{"formula": "*HfH(NH₂)F → *Hf(NH₂)F + *H on the Hf/N-terminated HfN(100) facet", "xc": "rev-vdW-DF2", "length of the breaking Hf-H bond in the transition state [Å]": 3.40, "ν‡ (magnitude of the imaginary frequency, fixed slab) [cm⁻¹]": 309, "Q_ads^TS (Bader, net) [e]": -0.77, "E_ZPE(TS) − E_ZPE(IS) [eV]": -0.06}